Co-Cu compound CoCu in No. 156 | MVS | DOS near EF (about ±0.4 eV): 0.685 states/eV per atom | spin polarisation near the Fermi level: -59.85 % | maximum site-projected spin moment: 1.876 μ_B
B11 TiAu, tin atom occupying a titanium lattice site (Sn(Ti)), 1 in 16 | r2SCAN meta-GGA | DOS near EF (about ±0.4 eV): 0.545 states/eV per atom